Calculated properties

## nickel silicide NiSi2 (Fm-3m), hydrogen interstitial, p(H2) = 1 bar, compound formation neglected
RPBE on rescaled r2SCAN geometries results
remark: not checked against measurements
log₁₀ ceq (dissolved H atoms per host atom, T = 100 °C): -25.4
log₁₀ ceq (dissolved H atoms per host atom, T = 400 °C): -15.1
log₁₀ ceq (dissolved H atoms per host atom, T = 800 °C): -10.3